DFT results

As dangling bond (backed by three Ga) with added OH near the interface of HfO2 on GaAs(110), 1.1-Å depth in GaAs relative to interface 2, where the lower (110) face of GaAs meets HfO2
functional: DFT (r2SCAN)
remark: one site in one model; the passivant doesn't stay bonded at the defect; the defect moves or rebonds away from this site; its depth differs with its charge; this method missed its lab check
d(O-H), q = -2: 0.963 Å
oxygen–hydrogen harmonic stretching wavenumber, charge state -2: 3772 1/cm
anharmonic O–H stretch-mode frequency at charge state -2: 3587 1/cm
harmonic O-D stretching-mode wavenumber in the -2 charge state: 2746 1/cm
anharmonic O-deuterium stretching vibrational frequency in the -2 charge state: 2648 1/cm

a Ga dangling bond (backed by two As and one O) with added OH near the interface of Al2O3 on Ga-terminated GaAs(001), 0.5 Å into the GaAs from interface 2, the lower cation-terminated (001) face of GaAs against Al2O3
functional: DFT (r2SCAN)
remark: one site in one model; this method missed its lab check
d(O-H), q = 0: 0.967 Å
oxygen–hydrogen harmonic stretching wavenumber, charge state 0: 3715 1/cm
anharmonic O–H stretch-mode frequency at charge state 0: 3531 1/cm
harmonic O-D stretching-mode wavenumber in the 0 charge state: 2705 1/cm
anharmonic O-deuterium stretching vibrational frequency in the 0 charge state: 2607 1/cm

In on Si's site with added H near the interface of HfO2 on Si(001), 3.0 Å into the Si from interface 1, the upper (001) face of Si against HfO2
functional: DFT (r2SCAN)
remark: one site in one model; its depth differs with its charge; this method missed its lab check
d(O-H), q = 0: 0.966 Å
oxygen–hydrogen harmonic stretching wavenumber, charge state 0: 3722 1/cm
anharmonic O–H stretch-mode frequency at charge state 0: 3529 1/cm
harmonic O-D stretching-mode wavenumber in the 0 charge state: 2710 1/cm
anharmonic O-deuterium stretching vibrational frequency in the 0 charge state: 2607 1/cm

near-interface V_O–H defect in the Al2O3/GaN(0001) stack, GaN(0001)/a-Al2O3, Ga face, interface 1, distance 2.7 Å into a-Al2O3
functional: DFT (r2SCAN)
remark: one site in one model; the passivant doesn't stay bonded at the defect; its depth differs with its charge; this method missed its lab check
d(O-H), q = +3: 0.968 Å
oxygen–hydrogen harmonic stretching wavenumber, charge state +3: 3716 1/cm
anharmonic O–H stretch-mode frequency at charge state +3: 3541 1/cm
harmonic O-D stretching-mode wavenumber in the +3 charge state: 2705 1/cm
anharmonic O-deuterium stretching vibrational frequency in the +3 charge state: 2612 1/cm